Computed values

Calculations on a two-layer GeTe slab with r2SCAN+rVV10 yield a work of separation of 0.318 J/m², a shear stiffness of 71.8 GPa/nm and a gap between the layers' outermost nuclei of 2.43 Å.
Calculations on I4/m Ta4N5(100) on Fm-3m Au(100) with r2SCAN+rVV10 yield a work of separation of 2.24 J/m², a shortest distance across of 2.51 Å and a contact potential of -1.67 eV.
With r2SCAN+rVV10, we obtain for Fm-3m NbN(100) on P6322 CaTa4O11(10-12) (remark: this method failed a lab check: work of separation) a work of separation of 1.61 J/m².
With r2SCAN+rVV10, we obtain for pyrite-type PdSb$_2$(100) grown on rock-salt ThSe(100) a work of separation of 1.29 J/m², a shortest distance across of 2.93 Å and a contact potential of 1.87 eV.
With r2SCAN+rVV10, we obtain for hexagonal Ru(10$\bar{1}$0) grown on β′-NbRu(110), lattice match 4 a work of separation of 5.68 J/m², a shortest distance across of 2.56 Å and a contact potential of 0.362 eV.
Calculations on fcc Ag(100) grown on orthorhombic InBr(010) with r2SCAN+rVV10 (remark: this method failed a lab check: work of separation) yield a work of separation of 0.761 J/m².
Calculations on α-Pt$_2$Si(100) grown on orthorhombic Ba$_3$P$_4$(110) with r2SCAN+rVV10 (remark: this method failed a lab check: work of separation) yield a work of separation of 1.63 J/m².
Calculations on P4/nmm CaHCl(001) on Fm-3m PbTe(100) with r2SCAN+rVV10 yield a work of separation of 0.228 J/m², a shortest distance across of 3.53 Å and an interface dipole of -0.0733 eV.
With r2SCAN+rVV10, we obtain for tetragonal CdAs$_2$(100) grown on tetragonal AgLaOS(001) a work of separation of 0.964 J/m², a shortest distance across of 2.45 Å and an interface dipole of -0.966 eV.
Calculations on α-BiTaO$_4$(010) grown on palmierite-type Ba$_3$V$_2$O$_8$(0001) with r2SCAN+rVV10 yield a work of separation of 0.837 J/m², a shortest distance across of 2.26 Å and an interface dipole of 0.680 eV.
With r2SCAN+rVV10, we obtain for emplectite BiCuS$_2$(001) grown on cubic GaAs(100) a work of separation of 0.534 J/m², a shortest distance across of 2.33 Å and an interface dipole of -0.0386 eV.
With r2SCAN+rVV10, we obtain for orthorhombic W$_2$C(010) grown on CaCu5-type ThIr$_5$(11$\bar{2}$1) a work of separation of 5.52 J/m², a shortest distance across of 2.02 Å and a contact potential of 0.316 eV.
Calculations on hexagonal NiSb(10$\bar{1}$1) grown on tetragonal Ba$_2$Nb$_5$O$_9$(001) with r2SCAN+rVV10 yield a work of separation of 1.46 J/m², a shortest distance across of 1.89 Å and a contact potential of 1.30 eV.
With r2SCAN+rVV10, we obtain for P63mc CdS(0001)A on R-3m RbTmS2(0001), fit 3 a work of separation of 0.522 J/m², a shortest distance across of 2.60 Å and an interface dipole of 2.92 eV.
With r2SCAN+rVV10, we obtain for P-3m1 Ta2C(0001) on P21/c La2Si2O7(011) (remark: this method failed a lab check: work of separation) a work of separation of 1.03 J/m².
With r2SCAN+rVV10, we obtain for cubic LaSb(100) grown on fcc Cu(111), lattice match 2 a work of separation of 1.77 J/m², a shortest distance across of 2.59 Å and a contact potential of -1.16 eV.
Calculations on orthorhombic OsP$_2$(010) grown on trigonal BeF$_2$(10$\bar{1}$0) with r2SCAN+rVV10 yield a work of separation of 0.940 J/m², a shortest distance across of 2.21 Å and an interface dipole of -1.26 eV.
Calculations on Pbca PdSe2(001) on Fd-3m Ge(110), fit 2 with r2SCAN+rVV10 yield a work of separation of 0.698 J/m², a shortest distance across of 2.53 Å and an interface dipole of 0.194 eV.
With r2SCAN+rVV10, we obtain for Fm-3m Au(111) on P-3m1 CaCd2P2(0001) (remark: this method failed a lab check: work of separation) a work of separation of 1.34 J/m².
With r2SCAN+rVV10, we obtain for cubic SrF$_2$(110) grown on cubic CaS(100) a work of separation of 0.859 J/m², a shortest distance across of 2.43 Å and an interface dipole of -1.87 eV.
Calculations on cubic Ca(100) grown on orthorhombic ZrPtGe(100), lattice match 2 with r2SCAN+rVV10 yield a work of separation of 2.76 J/m², a shortest distance across of 2.91 Å and a contact potential of -2.18 eV.
Calculations on orthorhombic Mo$_2$C(010) grown on cubic V$_3$Si(110) with r2SCAN+rVV10 yield a work of separation of 6.05 J/m², a shortest distance across of 1.95 Å and a contact potential of 0.483 eV.
With r2SCAN+rVV10, we obtain for orthorhombic PtSi(100) grown on monoclinic Ni$_3$Sn$_4$(20$\bar{1}$) a work of separation of 2.64 J/m², a shortest distance across of 2.16 Å and a contact potential of 0.630 eV.
With r2SCAN+rVV10, we obtain for post-perovskite CaPtO$_3$(110) grown on half-Heusler NbFeSb(110) a work of separation of 3.50 J/m², a shortest distance across of 1.83 Å and an interface dipole of 1.66 eV.